Calculated properties

When As2B3InN2 in P3m1 is calculated with GFN1-xTB (tight binding), the lowest zone-center optical phonon frequency (negative if imaginary) is -85.63 cm-1.
When Mg4N4Sn in P-43m is calculated with PBEsol, the lowest zone-center optical phonon frequency (negative if imaginary) is 190.7 cm-1 and the optical birefringence (extraordinary minus ordinary) is 0.000.